Calculated properties

Si on Ga's site next to a vacancy of Ga in wurtzite GaN (P63mc) (charge +1, spin 3/2, about C1 symmetry, nucleus: Ga with 4 N at 1.92 to 1.98 Å, 4.75 Å from the atom with the most spin) was studied in DD-PBE0 on HSE06 geometries (remark: a state with opposed spins is lower; the ground state is unsure; the isotropic part lacks core polarization), where its ⁶⁹Ga isotropic hyperfine coupling equals -33.5 MHz and its dipolar hyperfine coupling T(⁶⁹Ga) (A∥ = A_iso + 2T) equals 0.25 MHz.